Simulation summary

According to DFT-PBEsol, Re₉CN₂ (P6̄2m, no. 189) has a bulk modulus B0 of 419 GPa. According to DFT-PBEsol, V₄CN₃ (Cmm2, no. 35) has a bulk modulus B0 of 346 GPa.